## CuMoZrHf (F-43m)
DFT-r2SCAN results
phonon-limited resistivity at 300 K: 18.9 μΩ cm

## W2VTa (Imm2)
DFT-PBEsol results
phonon-limited resistivity at 300 K: 8.0 μΩ cm

## Ba2As (Fm-3m)
DFT-PBEsol results
remark: doubtful: two programs disagree under PBEsol
phonon-limited resistivity at 300 K: 64.0 μΩ cm

## AlRh3 (P63/mmc), on the lattice of Rh3In
DFT-PBEsol results
phonon-limited resistivity at 300 K: 50.7 μΩ cm

## TiTaWAg (P4mm)
DFT-PBEsol results
phonon-limited resistivity at 300 K: 31.6 μΩ cm

## Al3CuAuNiZr3 (P-6)
DFT-r2SCAN results
phonon-limited resistivity at 300 K: 75.3 μΩ cm

## InScMgSi (Pmmm), on the lattice of MgScInAl
DFT-PBEsol results
phonon-limited resistivity at 300 K: 20.2 μΩ cm

## Nb4W2C5Si (P3m1)
DFT-PBEsol results
phonon-limited resistivity at 300 K: 59.0 μΩ cm

## ZrPd2Zn (I4/mmm)
DFT-r2SCAN results
phonon-limited resistivity at 300 K: 35.4 μΩ cm

## HfPtPd2 (P4/mmm)
DFT-PBEsol results
phonon-limited resistivity at 300 K: 10.4 μΩ cm

## HfZrRh6 (P4/mmm), on the lattice of HfNbRh6
DFT-r2SCAN results
phonon-limited resistivity at 300 K: 10.2 μΩ cm

## Pt3Mo5 (Cmmm)
DFT-PBEsol results
phonon-limited resistivity at 300 K: 24.9 μΩ cm

## SrIrAl4Si2 (P4/mmm), on the lattice of CaIrAl4Si2
DFT-r2SCAN results
phonon-limited resistivity at 300 K: 27.0 μΩ cm

## CuIrScMg (F-43m)
DFT-PBEsol results
phonon-limited resistivity at 300 K: 14.7 μΩ cm

## W2Ta3 (I4/mmm), on the lattice of Ta3Nb2
DFT-PBEsol results
phonon-limited resistivity at 300 K: 11.2 μΩ cm
experiment: unstrained Ta0.6W0.4 (alloy, Im-3m): resistivity = 31 μΩ cm (polycrystal, powder metallurgy, read from smoothed curve)

## WV2HfN4 (Pmm2)
DFT-PBEsol results
remark: doubtful
phonon-limited resistivity at 300 K: 52.3 μΩ cm

## TiNb3C2Ge2 (P3m1)
DFT-r2SCAN results
phonon-limited resistivity at 300 K: 37.0 μΩ cm

## In2ZnLaMg (I4mm)
DFT-PBEsol results
phonon-limited resistivity at 300 K: 21.5 μΩ cm

## IrCu4Al5 (P4/m)
DFT-r2SCAN results
phonon-limited resistivity at 300 K: 14.2 μΩ cm

## Al2AgPdTi2 (P-6m2)
DFT-PBEsol results
phonon-limited resistivity at 300 K: 45.3 μΩ cm

## ordered Zr0.75Hf0.25Al2 (P3m1)
DFT-PBEsol results
remark: doubtful
phonon-limited resistivity at 300 K: 42.0 μΩ cm

## SnSc4N2Se (P-6m2), on the lattice of Sc4SnC2Se
DFT-PBEsol results
phonon-limited resistivity at 300 K: 29.7 μΩ cm

## La2PSe (P4/mmm), on the lattice of La2AsSe
DFT-PBEsol results
phonon-limited resistivity at 300 K: 19.8 μΩ cm

## CdZr4SiC2 (P-6m2)
DFT-PBEsol results
remark: doubtful
phonon-limited resistivity at 300 K: 47.8 μΩ cm

## MgLaAu2Zn2 (P-3m1)
DFT-r2SCAN results
phonon-limited resistivity at 300 K: 35.7 μΩ cm

## Ni2W (Cmcm)
DFT-r2SCAN results
phonon-limited resistivity at 300 K: 18.1 μΩ cm

## PdGa (P213)
DFT-PBEsol results
phonon-limited resistivity at 300 K: 14.0 μΩ cm

## PtMo4 (R-3m)
DFT-r2SCAN results
phonon-limited resistivity at 300 K: 26.9 μΩ cm

## PtIn (P63/mmc)
DFT-r2SCAN results
phonon-limited resistivity at 300 K: 5.6 μΩ cm

## VNb5N6 (P-62m)
DFT-PBEsol results
phonon-limited resistivity at 300 K: 19.0 μΩ cm

## HfS (P63/mmc)
DFT-PBEsol results
remark: doubtful: two programs disagree under PBEsol
phonon-limited resistivity at 300 K: 24.3 μΩ cm

## CuRh3 (P4/mmm)
DFT-PBEsol results
phonon-limited resistivity at 300 K: 6.0 μΩ cm